Simulation summary

Cl-covered NiAl(110) at a coverage of 1.1 Cl atoms/nm², starting from the clean surface, lateral cell area of 0.92 nm² by r2SCAN+rVV10 (remark: from a provisional projection) => mean ICOHP of the intact back bonds to Ni before the modification (surface Al bonded to 1 Cl of the added atoms) -1.42 eV, mean ICOHP of the intact back bonds to Ni after the modification (surface Al bonded to 1 Cl of the added atoms) -1.26 eV
wurtzite AlN with Mg on 16.7% of the cation sites and Ti on 16.7% of the cation sites, (0001) film at -2% biaxial strain, one quasi-random Al32Mg8Ti8N48 cell, single domain by r²SCAN (remark: not checked against measurements) => elastic constant C11 357 GPa, elastic constant C12 158 GPa, elastic constant C13 121 GPa, elastic constant C33 319 GPa, elastic constant C44 92 GPa
reaction H<sub>2</sub>* + O* → OH* + H* on Ru(0001) by rev-vdW-DF2 (remark: not checked against measurements) => reaction energy (each species adsorbed separately) 0.02 eV
polar o-phase (Pca21) ZrO<sub>2</sub> containing uncompensated O vacancies at a site concentration of 3.12%, film orientation: (001), biaxial strain: 0%, cell: Zr<sub>32</sub>O<sub>62</sub>, single domain, long axis: 1, polarization direction (fluorite reference): 3 by DFT-LDA (remark: not checked against measurements) => elastic constant C44 86 GPa, elastic constant C55 94 GPa, elastic constant C66 131 GPa
isolated neutral Pd–Sb diatomic system, head-on impact, CM-frame energies, lowest electronic state obtained by scalar-relativistic PBE0 (remark: not checked against measurements) => distance of closest approach (at 1000 eV) 0.715 Å, distance of closest approach (at 3000 eV) 0.517 Å
initially bare Si(100), with buckled dimers (p(2×2)), after adsorbing 6.8 Br per nm², removal of one surface atom as SiBr2(g), 1.18 nm² cell by r2SCAN+rVV10 (remark: not checked against measurements; an upper bound) => removal energy (at the easiest site found, with any ligands taken from the surface) 5.60 eV
decomposition of surface-bound SiCl<sub>2</sub>CH<sub>3</sub> to surface-bound CH<sub>3</sub> and SiCl<sub>2</sub> on silicon-terminated tetragonal WSi<sub>2</sub>(112) by harmonic transition-state theory on r2SCAN+rVV10//rev-vdW-DF2 (remark: the same calculation in rev-vdW-DF2 missed its lab check on barriers; only an estimate, as no saddle converged) => log10 of the forward rate constant in s⁻¹ (200 °C) 1.3, log10 of the forward rate constant in s⁻¹ (300 °C) 3.2, log10 of the forward rate constant in s⁻¹ (400 °C) 4.5, log10 of the backward rate constant in s⁻¹ (300 °C, per site at unit coverages) 0.6
a-InGaZnO<sub>4</sub> (cooling rate 3 K/ps), Ga atom (bonded to 5 O at 1.86 to 2.29 Å), pristine structure from quench run 1 by r²SCAN (remark: such values missed their lab check; a learned potential made the glass) => quadrupole coupling C_Q of ⁷¹Ga 13.6 MHz, field-gradient asymmetry η 0.74